formula & symmetry & system & functional & remark & result & measured \\
\hline
wurtz-stannite Ag2ZnSiS4 & - & +1% (001) biaxial strain & r²SCAN & - & static dielectric constant 8.6 & - \\
Ta1 W1 & Fd-3m & - & PBEsol & doubtful: two programs disagree under PBEsol & electron-phonon coupling constant λ 0.368 & - \\
Ag1 Au1 Pt2 Zr8 & I4/mmm & - & LDA & - & density of states within about 0.4 eV of the Fermi level 0.672 states/eV per atom & - \\
Al1 Cu1 La2 & Pmm2 & - & HSE06 & - & calculated band gap 0.00 eV & - \\
Ga2 Sr1 & P6/mmm & - & HSE06 & - & calculated band gap 0.00 eV & - \\
As2 K2 Si1 & Ibam & - & HLE17 & - & calculated band gap 1.64 eV & - \\
chalcopyrite MgSnAs2 & - & - & PBEsol & without LO-TO splitting & highest zone-center phonon frequency 284 cm⁻¹ & - \\
In1 Li1 Se2 & R-3m & - & CAM-B3LYP & - & volume 21.6 Å³ per atom & - \\
MgAl2O4 spinel & Fd-3m & -3% (110) biaxial strain & PBEsol & - & lowest optical phonon at the zone centre (negative if imaginary) 244.0 cm⁻¹; mean lattice thermal conductivity at 300 K 40.90 W/(m K); mean lattice thermal conductivity at 300 K with a single isotope of each element 41.44 W/(m K) & unstrained MgAl2O4 (spinel, Fd-3m): thermal conductivity 15.1 W/(m K) (ceramic) \\
Y2Pt3AuAl2 & P3m1 & - & r²SCAN & - & density of states within about 0.2 eV of the Fermi level 0.514 states/eV per atom & - \\
Cu1 Si1 Sr2 & R3m & constrained to the Sr2CuGa lattice & LDA & doubtful & mean Fermi velocity 2.407 10⁵ m/s & - \\
S2 Sb2 Sn1 Te2 & R3m & - & r²SCAN+rVV10 & without LO-TO splitting & highest zone-center phonon frequency 234 cm⁻¹ & - \\
CuV2O6 & P-1 & +0.5% uniaxial strain along [001] & HSE06 & - & net magnetic moment 0.11 μB per atom & - \\
Bi1 Na1 Se2 & R-3m & - & HSE06 & - & volume 26.9 Å³ per atom & - \\
Ga2 Ti1 & Cmmm & - & r²SCAN+D3(BJ) & doubtful: the cells may differ in a second way, such as a distortion that only some of them made, so their differences needn't come from the stated change & density of states within about 0.4 eV of the Fermi level 0.614 states/eV per atom & - \\
Al3 Fe5 & Im-3m & - & r²SCAN & - & lattice constant a 5.845 Å; density 5.991 g/cm³; mean distance to the nearest neighbour 2.531 Å & - \\
half-Heusler TaIrSn & - & - & WC & - & mean electron effective mass 0.28 electron masses & - \\
In1 Ru1 Sc2 & P4/mmm & - & LDA+SOC & - & calculated band gap 0.00 eV & - \\
TaSiC2 & R3m & - & SCAN+rVV10 & - & formation energy 0.04 eV per atom & - \\
K1 Rb3 Se2 & P-4m2 & - & SCAN & - & volume 41.8 Å³ per atom & - \\
Ag2ZnGa & I-4m2 & - & HSE06 & doubtful: it includes the strain energy of another functional's geometry & formation energy -0.01 eV per atom & - \\
B4 Nb2 V1 & Immm & - & optB88-vdW & - & density of states within about 0.2 eV of the Fermi level 0.380 states/eV per atom & - \\
Pb2 Sr1 Te3 & P-3m1 & - & PET-OMAD-S (machine-learned potential) & - & elastic constant C44 36.06 GPa; Poisson's ratio (Hill average) 0.268; longitudinal speed of sound in a polycrystal 3.045 km/s; transverse speed of sound in a polycrystal 1.715 km/s; elastic Debye temperature 174.4 K & - \\
C2 O4 Pb1 & C2/c & - & rev-vdW-DF2 & doubtful: it includes the strain energy of another functional's geometry & formation energy -1.33 eV per atom & C2 O4 Pb1 (P-1): formation enthalpy -851.4 kJ/mol (298 K) \\